First-principles data

* Ba8Bi2AsP (space group Amm2): DFT-PBE enthalpy of formation -0.78 eV per atom